Calculated properties

1. β-Si3N4(0001) with surface group densities of 6.0 nm⁻² for NH2 and 6.0 nm⁻² for NH, etch step (*N)GeF3 + HF(g) → *NH + GeF4(g) (HF breaking the last Ge-N back bond; once the site has reacted with 2 HF; Ge in place of the reacting Si atom; the site also has a dative bond to *NH; the site also has a dative bond to *NH2), simulation box with 1.50 nm² in-plane area: r2SCAN+rVV10 (remark: other bonds change too; the reference surface relaxed to a lower form) E_HOMO − E_vac of the slab (after the step, any gaseous product desorbed) -4.27 eV, lowest unoccupied energy level of the slab relative to vacuum after the reaction step and removal of any gaseous product -0.55 eV, shift in the out-of-plane dipole per cell relative to the pre-step surface (positive toward vacuum, after reaction and loss of any volatile product) 0.83 e Å
2. clean Si(001)-2×1, strained by −1.5% in its plane, neutral Al atom on Si's site, 2.29 nm² cell: r2SCAN+rVV10 (remark: this method missed its lab check; may include the trapping of the dopant's carrier) segregation energy from layer 9 to the surface layer, negative if favorable -1.27 eV, ΔE_seg (L9 → L3, trough site between dimer rows), <0 favourable -0.44 eV, ΔE(9→4) between dimer rows, negative when favorable -0.23 eV, E(layer 6) − E(layer 9) -0.05 eV
3. dicopper oxide (Cu2O) [Pn-3m], Cl_O, net magnetization 0 μB (q = +1), 1 μB (q = 0): r2SCAN (remark: it has rearranged away from the named sites; one charge is never the lowest (negative U); one charge would lose its carrier to a band; such values missed their lab check) E(q = +1, Req of q = 0) − E(q = +1, Req of q = +1) 0.13 eV
4. cleavage of the Si–O bond by aqueous HF2⁻ in the Si(OSiH3)F2-OSiH3 cluster model of SiO2, 4 added explicit waters, c(etchant) = 1 mol/L, along the associative path: ωB97M-V/C-PCM//B3LYP-D4 (remark: this method missed its lab check) ΔGRC relative to isolated reactants (T = 25 °C) 33.6 kJ/mol, Gibbs free energy at 25 °C of adduct intermediate Int1 referenced to the infinitely separated reactants -0.8 kJ/mol, ΔG_TS2 (Si-F bond forming + H transfer, T = 25 °C, relative to the free reactants) 31.3 kJ/mol, G_rel of intermediate 2 (adduct, 25 °C, reference: reactants at infinite separation) 1.8 kJ/mol, Gibbs free energy of the third intermediate (adduct) relative to the separated reactants at 25 °C -8.0 kJ/mol, G(TS4) − G(separated reactants) for Si-O cleavage at 25 °C 10.4 kJ/mol
5. W on Si's site near the interface of SiO2 on Si(001) (model 3), 1.4 Å into the amorphous SiO2 from interface 2, at a site bonded to 4 O, Fermi level at the VBM of Si, against bcc W and Si: HISS (remark: one site in one model; not converged with the cell's size; a hybrid's energy for a metal is a doubtful reference; not checked against measurements) ΔHf (q = +2) 5.63 eV
6. magnesia (MgO), Re_Mg, net magnetization 2 μB (q = +1), 1 μB (q = 0): r2SCAN (remark: such values missed their lab check) E(q = +1, Req of q = 0) − E(q = +1, Req of q = +1) 1.17 eV, S (q = +1, from the q = 0 geometry) 15, 1D effective phonon energy ħΩ, charge +1, +1/0 CCD 76 meV, E(q = 0, Req of q = +1) − E(q = 0, Req of q = 0) 1.17 eV, S (q = 0, from the q = +1 geometry) 15, 1D effective phonon energy ħΩ, charge 0, +1/0 CCD 75 meV
7. interstitial O in amorphous In-Zn oxide (In:Zn = 1:1), mean over sites: HSE06 (relaxed in HSE06) (remark: a learned potential made the glass; not checked against measurements, and a related check on crystals missed) (0/2−) charge transition level above the VBM 1.44 eV
8. non-crystalline In–Ga–Zn oxide with [In]:[Ga]:[Zn] = 1:1:4, Ga atom (bonded to 4 O; 3.04 Å from the defect) at an O vacancy holding one H (charge +1; as H on metal; the missing O was bonded to 2 In and 2 Zn; nearest metals In at 1.9 Å, Zn at 2.0 Å, Zn at 2.2 Å, In at 3.0 Å and Ga at 3.0 Å): LAK on r2SCAN geometries (remark: such values missed their lab check; a learned potential made the glass) ⁷¹Ga quadrupolar coupling constant C_Q 16.3 MHz
9. bare (010)-oriented β-Ga2O3 surface, surface O atom (bonded to Ga, and to Ta of the adsorbate; 1.0 Å above the adsorbate-free surface's top heavy atom) beside reacted TaCl5 (split into Cl4Ta (on Ga and O) and Cl (on Ga)), coverage 0.73 × 10¹⁴ cm⁻²: r2SCAN ΔSCF on r2SCAN+rVV10 geometries (remark: its lab check passed, but had no case like this; the surface is metastable, as it has a lower form; other products may be lower) O 1s binding energy (referenced to the vacuum level of the adsorbate-free surface, calibrated to one measured line) 537.26 eV, binding energy offset of the oxygen 1s photoemission peak from the substrate's own peak 0.92 eV, O 1s BE shift from the substrate line (initial-state part only) 1.19 eV, O 1s XPS shift due to final-state effects, measured from the substrate's own peak -0.27 eV
10. the reaction (CH3)2NNH2* → N(CH3)2* + NH2* on Ir(111) precovered with 3.1 acac per nm², 1.61 nm² cell, acac: acetylacetonate: optB88-vdW//rev-vdW-DF2 (remark: the same calculation in rev-vdW-DF2 missed its lab check on clean surfaces' barriers; the layer has a lower arrangement that the search missed; the layer rearranges into a higher form than its reference, and a lower one may exist; the search may have missed a lower arrangement of the layer) activation energy from the adsorbed reactant 0.42 eV
11. gas-phase oxidative addition Mo(EtCp)2 + NH3 → MoH(EtCp)2(NH2): transition-state theory with Eckart tunneling on ωB97M-V//ωB97X-D3(BJ) (remark: this method missed its lab check on rates; needs a change of spin, so may be far slower; another path, which needs no crossing of spins, may set the rate; may be far slower at low pressure) base-10 logarithm of the high-pressure-limit probability of reaction per collision on the singlet potential energy surface at 100 °C -16.3, base-10 logarithm of the high-pressure-limit probability of reaction per collision on the singlet potential energy surface at 200 °C -14.2, base-10 logarithm of the high-pressure-limit probability of reaction per collision on the singlet potential energy surface at 300 °C -12.7, base-10 logarithm of the high-pressure-limit probability of reaction per collision on the singlet potential energy surface at 400 °C -11.6
12. a-GaZnO (Ga:Zn = 5:1), O atom (bonded to 2 Ga and 1 Zn; 2.50 Å from the defect) at an O vacancy (charge +2; the missing O was bonded to 3 Ga; nearest metals Ga at 2.3 Å, Ga at 2.3 Å, Ga at 2.9 Å, Ga at 3.0 Å and Zn at 3.3 Å): r2SCAN (remark: such values missed their lab check; a learned potential made the glass; includes a lasting rearrangement of the glass) ¹⁷O C_Q 6.87 MHz, EFG tensor asymmetry 0.56
13. gas-phase ion-pair formation e⁻ + AlMe2(dmp) → AlMe(dmp)⁺ + CH3⁻ + e⁻, dmp: 3-dimethylaminopropyl: CCSD(T)//ωB97X-D3(BJ) (remark: not checked against measurements) minimum energy thermochemically required for the reaction at 0 K 8.31 eV
14. a-InGaO (In:Ga = 1:5), O atom (bonded to 3 Ga; 2.83 Å from the defect) at an O vacancy holding one H (charge -1; as H on metal; the missing O was bonded to 1 In and 2 Ga; nearest metals In at 1.8 Å, Ga at 2.0 Å, Ga at 2.2 Å, Ga at 3.3 Å and Ga at 3.5 Å): LAK on r2SCAN geometries (remark: such values missed their lab check; a learned potential made the glass; metals trap two of the electrons, and in HSE06 such forms are almost never as stable as charge +1) ¹⁷O C_Q 5.21 MHz
15. [TiF3(OH)(H2O)2]⁻(aq), octahedral structure, 2S + 1 = 2: B3LYP-D4/C-PCM with no outer waters largest harmonic wavenumber 3839 cm⁻¹
16. a bilayer of α-In2Se3-type Ga2Te3 (fourfold side up) on α-In2Se3-type Ga2Te3 (fourfold side down) sliding from AbBcA BaCcB to AbBcA CbAaC stacking, sites lettered from the bottom, anions in capitals: optB86b-vdW (remark: not checked against measurements; rough, as the gap is nearly or fully closed; a layer's own planes slip at some shifts, so it may keep its form only by symmetry) change in the electrostatic potential step (top vacuum minus bottom vacuum) -34.6 mV, switchable 2D polarisation (half the magnitude of the change in vertical dipole per unit area) 0.153 pC/m